First-principles data

| Crystal | Method | Result |
|---|---|---|
| the gas-phase abstraction TiCpCl3 + SiH3 → TiCpCl2 + SiH3Cl | ωB97X-D3(BJ) | Hirshfeld partial charge on the Ti atom of the first product 0.36 e; Si-Cl distance (new bond, second product) 2.05 angstrom; Mayer bond order (MBO) of the newly formed Si–Cl bond in the second product 1.13; Hirshfeld partial charge q(Si) in the second product 0.34 e |
| the gas-phase abstraction Ti(N(CH3)2)4 + OH → Ti(CH3NCH2)(N(CH3)2)3 + H2O | ωB97X-D3(BJ) | Hirshfeld partial charge on the Ti atom of the first product 0.40 e; O-H distance (new bond, second product) 0.96 angstrom; Mayer bond order (MBO) of the newly formed O–H bond in the second product 1.00; Hirshfeld partial charge q(O) in the second product -0.33 e |
| the gas-phase abstraction TiCl4 + CH3 → TiCl3 + CH3Cl | ωB97X-D3(BJ) | Hirshfeld partial charge on the Ti atom of the first product 0.49 e; C-Cl distance (new bond, second product) 1.77 angstrom; Mayer bond order (MBO) of the newly formed C–Cl bond in the second product 0.97; Hirshfeld partial charge q(C) in the second product -0.08 e |